Computed values

| Crystal | Space group | System | Method | Result |
|---|---|---|---|---|
| Al2MnTe4 | Fmm2, #42 | -2.4% (001) biaxial strain, out-of-plane dimension fixed | PBEsol | mean distance to the nearest neighbour 2.620 Å; shortest distance from Te to its first shell of neighbours 2.615 Å; longest distance from Te to its first shell of neighbours 2.641 Å |
| ReMoS4 | - | sheet, biaxial strain ε∥ = -1.5% | LDA | mean distance to the nearest neighbour 2.363 Å; height between the outermost atoms 3.332 Å; shortest distance from Re to its first shell of neighbours 2.351 Å; longest distance from Re to its first shell of neighbours 2.375 Å |